Computed values

Formula; Case; Functional; Remark; Mean ICOHP of the intact O–Ga back bonds before modification, for surface O bonded to 1 H of the added atoms [eV]; avg. ICOHP (O–Ga back bonds, intact), after modification, surface O bound to 1 added H [eV]
reconstructed fluorinated (010) surface of β-Ga2O3, with F in terminal and bridging sites, following adsorption of 1.5 HF per nm²; 1.37 nm² cell; r²SCAN+rVV10; "a rebuilt layer, which a real surface needn't reach; from a provisional projection"; -5.72; -5.53